First-principles data

Cu3Al(10-10) (P63/mmc), film thickness 8.9 Å by PBEsol (remark: doubtful) -> work function 4.6 eV
In4PAs2Sb (I-4), N replacing As (site 2 of 2), 1 out of 8 by PET-OMAD-S (machine-learned potential) -> substitution energy 1.5 eV